Simulation summary

We ran DFT (PBE) on orthorhombic TaLaO₄ ((001) plane strained biaxially by +1.5%) and found that its first-shell O bond distance (max.) is 2.077 Å and its strain component in the direction normal to (001) is -1.217 %.
When theta-Al₂O₃ (uniaxial strain ε = -1% along [001]) is calculated with DFT (PBEsol), the first-shell O bond distance (max.) is 1.997 Å and the average strain perpendicular to the loading direction is 0.316 %.
When orthorhombic TaTiO₄ in Cmmm, orthorhombic is calculated with DFT (PBEsol), the first-shell O bond distance (max.) is 2.021 Å.
When GeSiSb2O in Cc (-2% uniaxial strain along [001]) is calculated with DFT (PBEsol), the first-shell O bond distance (max.) is 1.871 Å and the average strain perpendicular to the loading direction is -0.878 %.